Simulation summary

[SCAN] ScGaN2 (P3m1), +4.5% biaxial strain in the (11-20) plane: computed direct band gap = 2.181 eV
[DFT-LDA] hexagonal ordered Ga0.5Al0.5BN2 (P-6m2, hexagonal) (remark: doubtful: it includes the strain energy of another functional's geometry): formation energy = -0.4 eV/atom
[DFT (PBEsol)] monoclinic TaMo2WAs6 (Cm, monoclinic), ε_[010] = +3%, uniaxial: a-axis lattice constant = 13.12 angstrom, cell parameter along the b axis = 3.367 angstrom, c lattice constant = 9.497 angstrom, calculated density = 9.561 g/cm³, mean distance to the closest neighbouring atom = 2.530 angstrom, minimum first-shell distance around W = 2.523 angstrom
[DFT (r2SCAN)] monoclinic Hf2ZrNiSi4 (Pm, monoclinic), ε_[010] = +1%, uniaxial: longest Si bond length in the first coordination shell = 3.025 angstrom, mean transverse strain ε_trans = -0.505 %